{"formula": "Zn3PdCa3", "sg": "C2/m", "xc": "r²SCAN", "average Bader charge of Ca [e]": 1.33, "average Bader charge of Pd [e]": -1.30, "average Bader charge of Zn [e]": -0.90}